With PBE+D3(BJ), we obtain for Mo3ReSSe7 (P3m1, trigonal) an E_form of -0.57 eV atom⁻¹.